[DFT (PBEsol)] Cs2AgI (P4/mmm): bulk modulus B = 11 GPa
[DFT (PBEsol)] Ga2AlAs3 (I-4m2): min. optical phonon freq. at Γ (imag. as negative) = 71.70 cm⁻¹, average lattice thermal conductivity at 300 K = 30.20 W/m·K, lattice contribution to the thermal conductivity normal to the c axis at 300 K = 32.54 W/m·K, mean κ_lat of the monoisotopic crystal at T = 300 K = 30.60 W/m·K
[DFT (r2SCAN)] Cl₆Cu₂Sn (R-3, #148) (remark: doubtful): harmonic mean of the directional hole effective masses = 4.604 m₀
[MACE-MPA-0 (machine-learned potential)] chalcopyrite silver gallium ditelluride: formation energy from the elements = -0.32 eV/atom; vs observed: formation enthalpy -140.2 kJ/mol
[DFT (PBEsol)] H₆LaNaOs (F-43m, #216): formation energy from the elements = -0.54 eV/atom
[DFT (LDA)] CN₂NbW₂ (Imm2, #44), at the lattice parameters of Ta₂NbCN₂: computed band-gap energy = 0.00 eV
[PBEsol+DMFT] Ga₂Ru₃W (P4/mmm, #123): computed band-gap energy = 0.00 eV
[DFT (r2SCAN)] AlInNa₂S₂Se₂ (C2, #5): ⟨ε∞⟩ = 4.321, static refractive index n(0) averaged over directions = 2.079
[hybrid DFT (HSE06)] RbMoTeO6 (P312), -1% uniaxial strain along [0001]: DOS within ~0.2 eV of EF = 0.167 states/eV per atom
[DFT (LDA)] Ba₆O₃Se₅Zr (Fmm2, #42): harmonic mean of the directional hole effective masses = 1.345 m₀
[hybrid DFT (HSE06)] Au₂HfSr (P4/mmm, #123): bulk modulus B = 80 GPa
[r²SCAN+SOC] C₂Si₂TaV₃ (P3m1, #156): DOS within ~0.2 eV of EF = 0.415 states/eV per atom